MS2 gives Sc$_2$TaSbN$_4$ [P$\bar{6}$m2] (remark: doubtful: it includes the strain energy of another functional's geometry) a ΔH$_f$ of -1.08 eV per atom.
DFT-PBE predicts that InGaPSb [P3m1] (-2% biaxial strain in the (0001) plane) has a theoretical VBM–CBM gap of 0.00 eV.
DFT-PBEsol predicts that HfZr$_3$Si$_4$S$_4$ [I4mm] has a theoretical VBM–CBM gap of 0.00 eV.
SevenNet-l3i5 (machine-learned potential) predicts that BeCe$_2$As$_2$Te [P$\bar{6}$m2] (remark: doubtful: it relaxed to a cell whose proportions differ from the given one's by over 8%) has a ΔH$_f$ of -0.75 eV per atom.
GFN1-xTB (tight binding) predicts that Ge$_3$Si$_{11}$ [R3m] (-1% uniaxial strain along [0001]) has a direction-averaged hole mass m$_h$ (harmonic mean) of 0.284 m₀, a total energy per atom referenced to zero strain of 0.939 meV per atom and an axial stress under uniaxial loading (tensile positive) of -1.341 GPa.
MACE-MPA-0 (machine-learned potential) predicts that zinc-blende AlP [F-43m] (-0.8% biaxial strain in the (110) plane) has a total energy per atom referenced to zero strain of 1.519 meV per atom and a half-trace of the in-plane stress tensor (compression negative) of -1.478 GPa.
PET-MAD-S 1.6 (machine-learned potential) gives TiWAl6 [P4/mmm] an incompressibility of 122 GPa.
DFT-PBEsol predicts that Ti2CrN3 [C2/m] has a volume of 8.9 Å3/atom.
DFT-r2SCAN gives CSn2N4 [Pm] (remark: doubtful) a direction-averaged hole mass m$_h$ (harmonic mean) of 1.158 m₀.
DFT-PBEsol gives Pb$_2$SnZrO$_6$ [P4/mmm] an electron effective mass m* of 0.26 m₀.
DFT-r2SCAN predicts that Y3Sc4GaN8 [Pmmm] (-1% uniaxial strain along [100]) has a total energy per atom referenced to zero strain of 1.352 meV per atom and an axial stress under uniaxial loading (tensile positive) of -3.446 GPa.
SevenNet-0 (machine-learned potential) gives AgAuO [P4/mmm] a lowest ω$_{opt}$(Γ) (< 0 if imaginary) of 42.83 cm^-1.
PET-MAD-S 1.6+D3(BJ) (machine-learned potential) predicts that InGaAlSb$_3$ [P3m1] has an incompressibility of 48 GPa.
LAK predicts that Sn2HfZrO6 [P4/mmm] (on the lattice of Pb2HfZrO6) (remark: doubtful) has a direction-averaged hole mass m$_h$ (harmonic mean) of 0.459 m₀.
DFT-PBE predicts that MoNi15Al4 [P4/mmm] has a cell length a of 3.573 Å and a c of 17.79 Å.
DFT-r2SCAN gives a sheet of MoO3 an electron affinity (EA) of 6.69 eV.